Calculated properties

compound  case  theory  remark  result
Si(100)(2×1) with two F atoms per dimer (one on each Si)  etch step (*Si)SiF3 + HCl(g) → *SiH + SiClF3(g) (HCl breaking the last Si-Si back bond; once the site has reacted with 2 F2), simulation box with 1.18 nm² in-plane area  HSE06-D3(BJ)//r2SCAN+rVV10 with a CCSD(T) cluster correction  not checked against measurements  adsorption energy E_ads before reaction (negative = exothermic) -0.13 eV
α-cristobalite SiO2(101) at a single-silanol coverage of 4.9 groups/nm²  etch step (*O)Si(CH3)3 + HF(g) → *OH + SiF(CH3)3(g) (HF breaking the last Si-O back bond), simulation box with 1.63 nm² in-plane area  HSE06-D3(BJ)//r2SCAN+rVV10  not checked against measurements  adsorption energy E_ads before reaction (negative = exothermic) -0.66 eV; energy of the separated products relative to the separated reactants -0.01 eV; relative energy of the adsorbed product state (separated reactants = 0) -0.62 eV; E_des of the gaseous product 0.61 eV
bare Si(001)-2×1 surface  reaction BH3(g) → BH2* + H* (dissociative adsorption) at neighbouring atoms of two dimers in one row (bare Ge and bare Ge), slab model with a 2.36 nm² lateral cell  r2SCAN+rVV10  not checked against measurements  E_ads before reaction (negative = bound) -1.87 eV; reaction energy with the separated reactants as the zero of energy, to the product -1.14 eV; reaction energy at the most stable site found, from separated reactants to product -2.10 eV